Task: estimate the HSE06 on r²SCAN+rVV10 geometries result for polar Pca2₁ ZrO2 with cation-site fractions of 6.25% Ba and 12.5% Ta (stress-free, one quasi-random Zr26Ta4Ba2O64 cell, uniform polarization reversal with oxygen crossing the cation planes, through Pbcm) (remark: not checked against measurements).
Answer: switching barrier 102.0 meV per formula unit

Q: What does HSE06 on r²SCAN+rVV10 geometries give for polar orthorhombic (Pca21) HfO2 with Ti on 12.5% of the cation sites ((111) film at -2% biaxial strain, one quasi-random Hf28Ti4O64 cell, lowest unconstrained path found for polarization reversal in 32 formula units) (remark: not checked against measurements)?
A: The switching barrier is 22.9 meV per formula unit.

Task: estimate the r2SCAN meta-GGA result for polar Pca2₁ ZrO2 with cation-site fractions of 3.12% Ba and 6.25% Ta (stress-free, one quasi-random Zr29Ta2BaO64 cell, lowest unconstrained path found for polarization reversal in 32 formula units) (remark: not checked against measurements).
Answer: switching barrier 28.3 meV per formula unit

Task: estimate the r2SCAN meta-GGA result for polar orthorhombic (Pca21) HfO2 with Al on 6.25% of the cation sites and Nb on 6.25% of the cation sites ((001) film at -2% biaxial strain, one quasi-random Hf28Al2Nb2O64 cell, uniform polarization reversal with the polar and spacer layers swapping roles) (remark: not checked against measurements).
Answer: switching barrier 83.5 meV per formula unit, energy of the reversed state relative to the start, with the dopants left in place 9.7 meV per formula unit and spontaneous polarization (half the charge switched along c) 55.4 μC/cm²

Task: estimate the r²SCAN+rVV10 result for polar orthorhombic (Pca21) ZrO2 with Y on 6.25% of the cation sites and Nb on 6.25% of the cation sites ((001) film at +2% biaxial strain, one quasi-random Zr28Y2Nb2O64 cell, uniform polarization reversal with oxygen crossing the cation planes, through Pbcm) (remark: not checked against measurements).
Answer: switching barrier 135.0 meV per formula unit, energy of the reversed state relative to the start, with the dopants left in place 0.6 meV per formula unit and spontaneous polarization (half the charge switched along c) 71.0 μC/cm²

Task: estimate the HSE06 on r²SCAN+rVV10 geometries result for zinc- and titanium-codoped wurtzite AlN, with 16.7% and 16.7% of cation sites occupied, respectively ((0001) film at 0% biaxial strain, one quasi-random Al32Zn8Ti8N48 cell, lowest unconstrained path found for polarization reversal in 48 formula units) (remark: not checked against measurements).
Answer: switching barrier 88.1 meV per formula unit

Task: estimate the r²SCAN+rVV10 result for calcium- and germanium-codoped wurtzite AlN, with 25% and 25% of cation sites occupied, respectively (stress-free, one quasi-random Al24Ca12Ge12N48 cell, uniform polarization reversal through the layered hexagonal structure) (remark: not checked against measurements).
Answer: switching barrier 297.1 meV per formula unit, energy of the reversed state relative to the start, with the dopants left in place 8.6 meV per formula unit and spontaneous polarization (half the charge switched along c) 119.0 μC/cm²

Q: What does HSE06 on r²SCAN+rVV10 geometries give for Ca/O co-substituted wurtzite Al0.75Sc0.25N (4.17% of cation sites Ca, 4.17% of anion sites O) (stress-free, one quasi-random Al34Sc12Ca2N46O2 cell, lowest unconstrained path found for polarization reversal in 48 formula units) (remark: not checked against measurements)?
A: The switching barrier is 66.7 meV per formula unit.